Calculated properties

Hf2Se3S (P-3m1) was studied in r2SCAN+rVV10, where its mean phonon frequency (Hf) equals 109 cm-1, its mean phonon frequency (Se) equals 158 cm-1 and its mean phonon frequency (S) equals 256 cm-1. Within r2SCAN meta-GGA, KAg3Mn(CN)6 (P312) is found to have a mean phonon frequency (K) of 118 cm-1, a mean phonon frequency (Ag) of 89 cm-1, a mean phonon frequency (Mn) of 167 cm-1, a mean phonon frequency (C) of 631 cm-1 and a mean phonon frequency (N) of 529 cm-1.